Simulation summary

With DFT (r2SCAN), we obtain for V2TbK2RbO8 (space group P-3m1) an electrons per atom (filled shells, Rb 4p) of 6.0, a band centre from the valence band top (filled shells, Rb 4p) of -8.50 eV, an electrons per atom (filled shells, K 3p) of 6.0, a band centre from the valence band top (filled shells, K 3p) of -11.48 eV, an electrons per atom (filled shells, Tb 5d) of 1.2 and a band centre from the valence band top (filled shells, Tb 5d) of -2.52 eV. With r2SCAN+U, we obtain for URa2O4 (space group Pbam) a calculated band gap of 0.65 eV. With DFT (r2SCAN), we obtain for Np2MnCuO8 (space group Cmmm) a nearest neighbours (Mn–O) of 1.85 Å, a nearest neighbours (Cu–O) of 1.88 Å and a nearest neighbours (Np–O) of 1.96 Å. With DFT (r2SCAN), we obtain for NpAuRb2O6 (space group I4/mmm) a volume of 16.5 Å³/atom. With r2SCAN+U, we obtain for Co6OF11 (space group P1) a mean Bader basin volume (Co) of 9.0 Å³, a mean Bader basin volume (O) of 13.2 Å³ and a mean Bader basin volume (F) of 12.7 Å³. Calculations on LaPt3As (space group I4mm) with hybrid DFT (HSE06) yield a calculated band gap of 0.00 eV. Calculations on Y2RuRhGa (space group Imm2) with DFT (r2SCAN) yield a mean Bader basin volume (Y) of 15.7 Å³, a mean Bader basin volume (Ru) of 25.4 Å³, a mean Bader basin volume (Rh) of 24.9 Å³ and a mean Bader basin volume (Ga) of 18.0 Å³. With DFT (r2SCAN), we obtain for the 193Ir Mössbauer parameters of Ir3Ta2Mg2 (space group R-3m) a mean isomer shift against Ir metal of 1.24 mm/s.